{"formula": "YAg9Bi2", "sg": "C2/m", "case": "neutral Ag vacancy (site 1 of 3), 36-atom cell, from the pure elements", "xc": "PBEsol", "formation energy E_f [eV]": 0.35}